First-principles data

Task: estimate the r2SCAN on HSE06 geometries result for a complex of a lithium atom occupying a gallium lattice site and a nitrogen atom occupying an oxygen lattice site (Li_{Ga}–N_{O}) in β-gallium sesquioxide (charge +2, spin 1/2, on the Ga site with 4 O at a mean 1.84 Å and the O site with 3 Ga at a mean 1.87 Å, about C1 symmetry, nucleus: Ga with 4 O at 1.83 to 1.88 Å, 5.49 Å from the atom with the most spin).
Answer: nuclear quadrupole coupling constant (NQCC) of gallium-69 14.3 MHz and site spin magnetisation (Voronoi-cell integration) 0.001 electrons